First-principles data

formula & system & functional & remark & common logarithm of the desorption rate coefficient k_des in s⁻¹ at 200 °C & common logarithm of the desorption rate coefficient k_des in s⁻¹ at 300 °C & common logarithm of the desorption rate coefficient k_des in s⁻¹ at 400 °C \\
\hline
Ir(C2H4)2(acac) adsorbed on Ir(100) & acac: acetylacetonate & detailed balance with unit sticking on rev-vdW-DF2 & this method missed its lab check on binding energies & -18.5 & -11.7 & -7.1 \\
ZrCp2Cl2 adsorbed on Si-terminated ZrSi2(021) (axes c < a < b) & - & detailed balance with unit sticking on r2SCAN+rVV10//rev-vdW-DF2 & the same calculation in rev-vdW-DF2 missed its lab check on binding energies & 7.1 & 9.0 & 10.2 \\
SiCl2F2(ads) on the mixed Ni–Si termination of NiSi(010) (unit cell edges b < a < c) & - & detailed balance with unit sticking on rev-vdW-DF2 & this method missed its lab check on binding energies & 13.2 & 13.6 & 13.9 \\
CH3CH(CH3)NH2 adsorbed on Al-terminated Ni2Al3(10-11) & - & detailed balance with unit sticking on r2SCAN+rVV10//rev-vdW-DF2 & the same calculation in rev-vdW-DF2 missed its lab check on binding energies & 2.5 & 4.9 & 6.6 \\
CH3F/Rh(100) adsorption system & - & detailed balance with unit sticking on r2SCAN+rVV10//rev-vdW-DF2 & the same calculation in rev-vdW-DF2 missed its lab check on binding energies & 10.8 & 11.2 & 11.6 \\
CH3I adsorbed on Mo/Si-terminated tetragonal MoSi2(110) & - & detailed balance with unit sticking on rev-vdW-DF2 & this method missed its lab check on binding energies & 4.8 & 6.6 & 7.8 \\
adsorbed AlH2I on the Al/Cu-terminated (001) facet of the η2 phase of CuAl (lattice parameters a > c > b) & - & detailed balance with unit sticking on RPBE//rev-vdW-DF2 & the same calculation in rev-vdW-DF2 missed its lab check on binding energies & 0.3 & 3.2 & 5.2 \\
Al(dmap)Cl2 adsorbed on Al-terminated NiAl(100) & dmap: 1-dimethylamino-2-propoxide & detailed balance with unit sticking on optB88-vdW//rev-vdW-DF2 & the same calculation in rev-vdW-DF2 missed its lab check on binding energies & -9.4 & -4.6 & -1.2 \\
POF3/Pt(111) adsorption system & - & detailed balance with unit sticking on optB88-vdW//rev-vdW-DF2 & the same calculation in rev-vdW-DF2 missed its lab check on binding energies & 11.9 & 12.4 & 12.7 \\
ZrF3 on aluminum-terminated D0₂₃-structured ZrAl3(110) & - & detailed balance with unit sticking on r2SCAN+rVV10//rev-vdW-DF2 & the same calculation in rev-vdW-DF2 missed its lab check on binding energies & -13.0 & -7.6 & -3.9 \\
Co(EtCp)2 adsorbed on Co/Si-terminated CoSi2(110) & - & detailed balance with unit sticking on r2SCAN+rVV10//rev-vdW-DF2 & the same calculation in rev-vdW-DF2 missed its lab check on binding energies & 1.7 & 4.7 & 6.8 \\
Al(CH3)Cl2 adsorbed on Al/Ru-terminated RuAl(110) & - & detailed balance with unit sticking on r2SCAN+rVV10//rev-vdW-DF2 & the same calculation in rev-vdW-DF2 missed its lab check on binding energies; the slab's lower magnetic state isn't used & -7.8 & -3.5 & -0.5 \\
Ti(N(CH3)2)2Cl2 adsorbed on Si/Ti-terminated C54-TiSi2(131) (axes a < b < c) & - & detailed balance with unit sticking on rev-vdW-DF2 & this method missed its lab check on binding energies & -12.9 & -6.9 & -2.7 \\
AlH3 adsorbed on Al/Cu-terminated θ-CuAl2(101) & - & detailed balance with unit sticking on RPBE//rev-vdW-DF2 & the same calculation in rev-vdW-DF2 missed its lab check on binding energies & 4.6 & 6.7 & 8.0 \\
NO adsorbed on Si/Ti-terminated Ti5Si3(0001) & - & detailed balance with unit sticking on rev-vdW-DF2 & this method missed its lab check on binding energies; the program warned about an electronic state & -33.2 & -24.5 & -18.4 \\
Si2Cl6 adsorbed on Sc/Si-terminated ScSi(010) (axes c < a < b) & - & detailed balance with unit sticking on rev-vdW-DF2 & this method missed its lab check on binding energies; some starts fell apart, so it may be short-lived & -22.9 & -16.0 & -11.2 \\